Calculated properties

CaRh [Cmcm, No. 63], element: Rh / r²SCAN / mean screening shift of Rh 3d5/2: 0.23 eV